Calculated properties

| crystal | case | method | remark | Bader charge of the reacting H atom at the transition state [e] | Bader charge of the reacting N atom at the transition state [e] |
|---|---|---|---|---|---|
| otherwise H-terminated GaN(0001) with one Si atom substituted at the nearest equivalent top-layer site not bonded to the reaction site | reaction NH2* + H* → NH3(g) (recombinative desorption) at two neighbouring top atoms (Ga-NH2 and Ga-H), H on three top atoms in four, 1.05 nm² cell | r2SCAN+rVV10 | the surface rearranged as it relaxed | 0.11 | -1.21 |